With B3LYP-D4/C-PCM, we obtain for the TS1 structure on the aqueous-phase pathway for Ga–N scission of GaF2(H2O)-NHGa(OH)2(H2O) (a molecular model of GaN) by the HF2⁻ anion (3 further explicit waters, etchant at 1 mol/L, a path on which the metal first binds the new group; at this point: Ga-F forms) a Ga-N distance (bond to the leaving group) of 1.931 Å, a magnitude of the imaginary frequency of 118 cm-1, a Ga-F distance (forming bond) of 2.637 Å and an angle between the forming bond and the bond to the leaving group of 80 degrees.